DFT results

Task: estimate the PET-MAD-S 1.6 (machine-learned potential) result for the (110) ZrCu$_{2}$Zn surface (Fm$\bar{3}$m, no. 225) (10.8 Å film).
Answer: surface energy γ 1.79 J m-2

Task: estimate the r2SCAN result for the (111) Rb$_{2}$MnI$_{6}$ surface (Fm$\bar{3}$m, no. 225) (6.4 Å film).
Answer: surface energy γ 0.07 J m-2

Q: What does SOGGA give for the (110) half-Heusler YbPtSb surface (11.5 Å film) (remark: doubtful: it includes the strain energy of another functional's geometry)?
A: The surface energy γ is 0.91 J m-2.

Task: estimate the r²SCAN+SOC result for the (101) TiW$_{2}$ surface (I4/mmm, no. 139) (11.9 Å film).
Answer: surface energy γ 3.20 J m-2

Task: estimate the PBEsol result for the (100) Sr$_{2}$GeO$_{4}$ surface (P2$_{1}$/m, no. 11) (10.8 Å film).
Answer: surface energy γ 0.62 J m-2

Q: What does HSE06 give for the (101) Zr$_{2}$BiO$_{2}$ surface (I4/mmm, no. 139) (7.1 Å film) (remark: doubtful: it includes the strain energy of another functional's geometry)?
A: The surface energy γ is 1.04 J m-2.

Q: What does r2SCAN give for the (11$\bar{2}$0) CoNiCu$_{2}$ surface (R3m, no. 160) (6.2 Å film)?
A: The surface energy γ is 2.15 J m-2.

Task: estimate the r²SCAN+rVV10 result for the (10$\bar{1}$0) LuPdAl surface (P$\bar{6}$2m, no. 189) (12.4 Å film).
Answer: surface energy γ 1.89 J m-2